CdTiSeO6 (P312)
functional: B3LYP
elastic constant C33: 143.9 GPa
elastic constant C44: 30.46 GPa
Poisson's ratio (Hill average): 0.326
longitudinal speed of sound in a polycrystal: 6.069 km/s
transverse speed of sound in a polycrystal: 3.082 km/s
elastic Debye temperature: 450.7 K

LaGaGe (P6/mmm)
functional: DFT (PBEsol)
elastic constant C33: 106.8 GPa
elastic constant C44: 58.24 GPa
Drude plasma energy (mean over directions): 3.176 eV
Drude plasma energy (in the basal plane): 3.385 eV
Drude plasma energy (along c): 2.710 eV
resistivity times mean free path, ρλ (mean over directions): 27.63 10⁻¹⁶ Ω m²

cadmium gallate (CdGa2O4) (P-42m)
functional: DFT (PBEsol)
elastic constant C33: 151.2 GPa
elastic constant C44: 32.09 GPa
Poisson's ratio (Hill average): 0.359

CoMn8 (I4/mmm)
functional: DFT (PBEsol)
remark: not the ground state; doubtful
elastic constant C33: 423.8 GPa
elastic constant C44: 195.1 GPa
Poisson's ratio (Hill average): 0.304
longitudinal speed of sound in a polycrystal: 7.452 km/s
transverse speed of sound in a polycrystal: 3.955 km/s
elastic Debye temperature: 605.1 K

Hf4Al2CN (P-3m1)
functional: DFT (PBEsol)
elastic constant C33: 259.7 GPa
elastic constant C44: 121.7 GPa
Poisson's ratio (Hill average): 0.210
longitudinal speed of sound in a polycrystal: 5.377 km/s
transverse speed of sound in a polycrystal: 3.258 km/s
elastic Debye temperature: 427.0 K

CaMgGa3 (I-4m2)
functional: DFT (PBEsol)
elastic constant C33: 122.1 GPa
elastic constant C44: 41.88 GPa
Drude plasma energy (mean over directions): 4.721 eV
Drude plasma energy (in the basal plane): 5.161 eV
Drude plasma energy (along c): 3.686 eV
resistivity times mean free path, ρλ (mean over directions): 19.31 10⁻¹⁶ Ω m²

Ca5Bi2O2 (P4/mmm)
functional: DFT (PBEsol)
elastic constant C33: 105.0 GPa
elastic constant C44: 34.84 GPa
highest zone-centre vibration of the computed cell: 423.7 cm⁻¹
Poisson's ratio (Hill average): 0.240
longitudinal speed of sound in a polycrystal: 4.436 km/s
transverse speed of sound in a polycrystal: 2.596 km/s

Nb2Co3Cu (R-3m)
functional: DFT (PBEsol)
elastic constant C33: 412.8 GPa
elastic constant C44: 90.88 GPa
Poisson's ratio (Hill average): 0.303
longitudinal speed of sound in a polycrystal: 6.422 km/s
transverse speed of sound in a polycrystal: 3.417 km/s
elastic Debye temperature: 489.9 K

CdPt5Sb (P4/mmm)
functional: HSE06 hybrid DFT
elastic constant C33: 251.3 GPa
elastic constant C44: 79.92 GPa
Poisson's ratio (Hill average): 0.354
longitudinal speed of sound in a polycrystal: 4.085 km/s
transverse speed of sound in a polycrystal: 1.943 km/s
elastic Debye temperature: 251.5 K

Sc2RuFe (P4/mmm)
functional: r2SCAN meta-GGA
remark: doubtful
elastic constant C33: 189.6 GPa
elastic constant C44: 25.62 GPa
Poisson's ratio (Hill average): 0.326
longitudinal speed of sound in a polycrystal: 5.105 km/s
transverse speed of sound in a polycrystal: 2.593 km/s
elastic Debye temperature: 338.4 K

YIr2B2C (I4/mmm)
functional: DFT (PBEsol)
elastic constant C33: 346.9 GPa
elastic constant C44: 29.99 GPa
Drude plasma energy (mean over directions): 5.080 eV
Drude plasma energy (in the basal plane): 5.367 eV
Drude plasma energy (along c): 4.449 eV
resistivity times mean free path, ρλ (mean over directions): 12.28 10⁻¹⁶ Ω m²

Ca2ZnF6 (P-3m1)
functional: DFT (PBEsol)
elastic constant C33: 160.4 GPa
elastic constant C44: 44.13 GPa
Poisson's ratio (Hill average): 0.339
longitudinal speed of sound in a polycrystal: 5.868 km/s
transverse speed of sound in a polycrystal: 2.894 km/s
elastic Debye temperature: 427.1 K

Rh3CuIn4 (P4/mmm)
functional: HSE06 hybrid DFT
elastic constant C33: 185.7 GPa
elastic constant C44: 67.75 GPa
Poisson's ratio (Hill average): 0.332
longitudinal speed of sound in a polycrystal: 4.542 km/s
transverse speed of sound in a polycrystal: 2.278 km/s
elastic Debye temperature: 298.9 K

LaCuIn (P63/mmc)
functional: DFT (PBEsol)
elastic constant C33: 46.19 GPa
elastic constant C44: 28.78 GPa
Drude plasma energy (mean over directions): 4.586 eV
Drude plasma energy (in the basal plane): 3.980 eV
Drude plasma energy (along c): 5.606 eV
resistivity times mean free path, ρλ (mean over directions): 11.51 10⁻¹⁶ Ω m²

Sr2NbO4 (I4/mmm)
functional: DFT (PBEsol)
elastic constant C33: 246.0 GPa
elastic constant C44: 56.03 GPa
Poisson's ratio (Hill average): 0.296
longitudinal speed of sound in a polycrystal: 6.472 km/s
transverse speed of sound in a polycrystal: 3.485 km/s
elastic Debye temperature: 476.9 K

CaMg2SbAs (P3m1)
functional: r2SCAN meta-GGA
elastic constant C33: 84.44 GPa
elastic constant C44: 36.45 GPa
Poisson's ratio (Hill average): 0.218
longitudinal speed of sound in a polycrystal: 5.054 km/s
transverse speed of sound in a polycrystal: 3.034 km/s
elastic Debye temperature: 337.8 K

TaV2C3 (P4/nmm)
functional: DFT (PBEsol)
elastic constant C33: 670.8 GPa
elastic constant C44: 182.1 GPa
Poisson's ratio (Hill average): 0.226
longitudinal speed of sound in a polycrystal: 8.158 km/s
transverse speed of sound in a polycrystal: 4.852 km/s
elastic Debye temperature: 752.3 K

ZrTe4 (P4/mcc)
functional: DFT (PBEsol)
elastic constant C33: 48.21 GPa
elastic constant C44: 18.37 GPa
Poisson's ratio (Hill average): 0.190
longitudinal speed of sound in a polycrystal: 3.079 km/s
transverse speed of sound in a polycrystal: 1.905 km/s
elastic Debye temperature: 201.2 K

Mo4Ni3 (P6/mmm)
functional: DFT (PBEsol)
elastic constant C33: 548.9 GPa
elastic constant C44: 95.70 GPa
Poisson's ratio (Hill average): 0.330
longitudinal speed of sound in a polycrystal: 6.358 km/s
transverse speed of sound in a polycrystal: 3.205 km/s
elastic Debye temperature: 454.1 K

Hf2AlN MAX phase
functional: DFT (PBEsol)
elastic constant C33: 273.8 GPa
elastic constant C44: 130.0 GPa
Poisson's ratio (Hill average): 0.216
longitudinal speed of sound in a polycrystal: 5.441 km/s
transverse speed of sound in a polycrystal: 3.276 km/s
elastic Debye temperature: 433.3 K

Hf2Ti3VN6 (P-3m1)
functional: DFT (PBEsol)
elastic constant C33: 483.2 GPa
elastic constant C44: 218.7 GPa
Poisson's ratio (Hill average): 0.247
longitudinal speed of sound in a polycrystal: 7.693 km/s
transverse speed of sound in a polycrystal: 4.459 km/s
elastic Debye temperature: 686.7 K

NaGaSiO4 (I-4)
functional: DFT (PBEsol)
elastic constant C33: 58.99 GPa
elastic constant C44: 36.41 GPa
Poisson's ratio (Hill average): 0.281
longitudinal speed of sound in a polycrystal: 5.232 km/s
transverse speed of sound in a polycrystal: 2.885 km/s
elastic Debye temperature: 401.1 K

Ti2GeAsTe2 (P-4m2)
functional: HSE06+D3(BJ)
elastic constant C33: 43.18 GPa
elastic constant C44: 51.07 GPa
Poisson's ratio (Hill average): 0.210

CuGeAs2 (I-42d)
functional: r2SCAN meta-GGA
elastic constant C33: 100.4 GPa
elastic constant C44: 23.94 GPa
Poisson's ratio (Hill average): 0.381

BaCd2 (P6/mmm)
functional: DFT-LDA
elastic constant C33: 17.17 GPa
elastic constant C44: 16.88 GPa
Poisson's ratio (Hill average): 0.319
longitudinal speed of sound in a polycrystal: 2.288 km/s
transverse speed of sound in a polycrystal: 1.180 km/s
elastic Debye temperature: 128.7 K

CaB2GeO6 (R-3)
functional: DFT (PBEsol)
elastic constant C33: 157.2 GPa
elastic constant C44: 52.23 GPa
Poisson's ratio (Hill average): 0.279
longitudinal speed of sound in a polycrystal: 7.797 km/s
transverse speed of sound in a polycrystal: 4.314 km/s
elastic Debye temperature: 663.8 K

BaGa3Si (I4mm)
functional: DFT (PBEsol)
elastic constant C33: 107.5 GPa
elastic constant C44: 54.46 GPa
Poisson's ratio (Hill average): 0.218
longitudinal speed of sound in a polycrystal: 4.438 km/s
transverse speed of sound in a polycrystal: 2.666 km/s
elastic Debye temperature: 316.9 K

Mg3Y2Hf (P4/mmm)
functional: DFT (PBEsol)
elastic constant C33: 56.47 GPa
elastic constant C44: 53.87 GPa
Drude plasma energy (mean over directions): 2.494 eV
Drude plasma energy (in the basal plane): 2.430 eV
Drude plasma energy (along c): 2.618 eV
resistivity times mean free path, ρλ (mean over directions): 20.17 10⁻¹⁶ Ω m²

MgCaTe2 (P4/mmm)
functional: DFT (PBEsol)
elastic constant C33: 94.97 GPa
elastic constant C44: 21.05 GPa
Poisson's ratio (Hill average): 0.244
longitudinal speed of sound in a polycrystal: 4.177 km/s
transverse speed of sound in a polycrystal: 2.431 km/s
elastic Debye temperature: 262.4 K

Ta4CN (I-4m2)
functional: DFT (PBEsol)
elastic constant C33: 229.6 GPa
elastic constant C44: 85.50 GPa
Drude plasma energy (mean over directions): 3.640 eV
Drude plasma energy (in the basal plane): 4.151 eV
Drude plasma energy (along c): 2.302 eV
resistivity times mean free path, ρλ (mean over directions): 11.38 10⁻¹⁶ Ω m²

V3N2 (R-3c)
functional: DFT (PBEsol)
elastic constant C33: 464.0 GPa
elastic constant C44: 145.5 GPa
Poisson's ratio (Hill average): 0.296
longitudinal speed of sound in a polycrystal: 8.876 km/s
transverse speed of sound in a polycrystal: 4.778 km/s
elastic Debye temperature: 748.5 K

WTaTiC3 (P-6)
functional: HISS
elastic constant C33: 863.5 GPa
elastic constant C44: 84.91 GPa
Poisson's ratio (Hill average): 0.309
longitudinal speed of sound in a polycrystal: 6.619 km/s
transverse speed of sound in a polycrystal: 3.481 km/s
elastic Debye temperature: 526.1 K